At the rev-vdW-DF2 level, H(ads) on the (Co,Si)-terminated (110) face of CoSi2 (least strongly bound atom of the H adlayer (9.9 nm⁻², 8 per cell), lowest-energy site, other adatoms remaining on the surface) (remark: metastable, as a structure with another adatom moved lies lower) shows a signed vertical distance of H above the clean slab's top atoms of 1.09 Å, a distance from the hydrogen atom to its nearest cobalt neighbor of 1.67 Å, a distance from the hydrogen atom to its nearest silicon neighbor of 1.68 Å, a distance between H and its nearest H neighbour in the adsorbed layer of 2.31 Å and a Bader charge of the hydrogen atom of -0.44 e.